Calculated properties

According to r2SCAN, Al5 Ga6 (space group C2/m, No. 12) has a spectral extent of optical hyperbolicity of 0.00 eV and a ⟨ε$_2$^inter⟩ (800–2500 nm) of 102.
According to r2SCAN, Ga11 Y3 (space group Immm, No. 71) has a spectral extent of optical hyperbolicity of 0.00 eV and a ⟨ε$_2$^inter⟩ (800–2500 nm) of 69.
At the r2SCAN level, Au4 Ge1 Mg5 (space group P4/mmm, No. 123) shows a spectral extent of optical hyperbolicity of 0.00 eV and a ⟨ε$_2$^inter⟩ (800–2500 nm) of 40.
At the r2SCAN level, Ba4 Ca1 Mg5 (space group P4/mmm, No. 123) shows a spectral extent of optical hyperbolicity of 0.00 eV and a ⟨ε$_2$^inter⟩ (800–2500 nm) of 23.
At the r2SCAN level, In1 Mg2 Pt3 Y3 (space group Amm2, No. 38) shows a spectral extent of optical hyperbolicity of 0.00 eV and a ⟨ε$_2$^inter⟩ (800–2500 nm) of 38.
At the r2SCAN level, Ni1 Pd1 Si2 Sr1 (space group I$\bar{4}$m2, No. 119) shows a spectral extent of optical hyperbolicity of 0.00 eV and a ⟨ε$_2$^inter⟩ (800–2500 nm) of 22.
According to r2SCAN, Ag1 Ga2 Mg3 (space group P4/mmm, No. 123) has a spectral extent of optical hyperbolicity of 0.00 eV and a ⟨ε$_2$^inter⟩ (800–2500 nm) of 46.
According to r²SCAN+rVV10, Ba2 Bi6 Zn1 (space group C2/m, No. 12) has a spectral extent of optical hyperbolicity of 0.00 eV and a ⟨ε$_2$^inter⟩ (800–2500 nm) of 47.
At the r2SCAN level, Au6ZnSb (space group P4/mmm) shows a spectral extent of optical hyperbolicity of 0.00 eV and a ⟨ε$_2$^inter⟩ (800–2500 nm) of 50.
At the r2SCAN level, Eu1 Hf1 Rh2 (space group P4/mmm, No. 123) shows a spectral extent of optical hyperbolicity of 0.00 eV and a ⟨ε$_2$^inter⟩ (800–2500 nm) of 43.
According to r2SCAN, Rh1 Zn5 (space group Cmmm, No. 65) has a spectral extent of optical hyperbolicity of 0.00 eV and a ⟨ε$_2$^inter⟩ (800–2500 nm) of 32.
At the r2SCAN level, La3RuC4 (space group C2/m) shows a spectral extent of optical hyperbolicity of 0.00 eV and a ⟨ε$_2$^inter⟩ (800–2500 nm) of 32.
According to r2SCAN, Al3 Zr4 (space group P6/mmm, No. 191) has a spectral extent of optical hyperbolicity of 0.00 eV and a ⟨ε$_2$^inter⟩ (800–2500 nm) of 44.
At the r2SCAN level, Ag1 Al4 Cu8 (space group Pmm2, No. 25) shows a spectral extent of optical hyperbolicity of 0.00 eV and a ⟨ε$_2$^inter⟩ (800–2500 nm) of 50.
At the r2SCAN level, Au1 Cd2 La1 Pt1 (space group I4mm, No. 107) shows a spectral extent of optical hyperbolicity of 0.00 eV and a ⟨ε$_2$^inter⟩ (800–2500 nm) of 39.
At the r2SCAN level, Cu1 H6 Sr2 (space group I4/mmm, No. 139) shows a spectral extent of optical hyperbolicity of 1.06 eV and a ⟨ε$_2$^inter⟩ (800–2500 nm) of 2.7.